Hf₀.₅Zr₀.₅O₂, tetragonal, S.G. P42/nmc, 12.5% of cation sites occupied by Ti, film constrained in plane to the (111) net of the polar phase, biaxially strained by 0%, own lowest-energy orientation, alloy modeled by one Hf₁₄Zr₁₄Ti₄O₆₄ SQS by DFT (PBEsol) (remark: not checked against measurements; the tetragonal cell is distorted, and is tetragonal only on average) => min(apc, bpc, cpc) 5.035 Å, intermediate pseudocubic lattice constant 5.037 Å, longest edge of the pseudocubic cell 5.240 Å
La-substituted polar orthorhombic Hf₀.₅Zr₀.₅O₂ with La on 6.25% of cation sites and 1.56% of the O sites vacant to compensate it, film constrained in plane to the (001) net of the polar phase, biaxially strained by +3%, own lowest-energy orientation, alloy modeled by one Hf₁₅Zr₁₅La₂O₆₃ SQS by r2SCAN meta-GGA (remark: not checked against measurements) => min(apc, bpc, cpc) 5.009 Å, intermediate pseudocubic lattice constant 5.230 Å, longest edge of the pseudocubic cell 5.457 Å
antipolar o-Hf₀.₅Zr₀.₅O₂ (Pbca) with 6.25% Ga cation substitution compensated by 1.56% vacancies on the O sublattice, film constrained in plane to the (111) net of the polar phase, biaxially strained by +3%, own lowest-energy orientation, alloy modeled by one Hf₁₅Zr₁₅Ga₂O₆₃ SQS by r2SCAN+rVV10 (remark: not checked against measurements) => min(apc, bpc, cpc) 5.077 Å, intermediate pseudocubic lattice constant 5.123 Å, longest edge of the pseudocubic cell 5.277 Å
antipolar orthorhombic (Pbca) ZrO2 with N on 6.25% of the anion sites and compensating vacancies on 3.12% of the O sites, stress-free, Zr32O58N4 cell by r2SCAN meta-GGA (remark: not checked against measurements) => min(apc, bpc, cpc) 5.071 Å, intermediate pseudocubic lattice constant 5.122 Å, longest edge of the pseudocubic cell 5.243 Å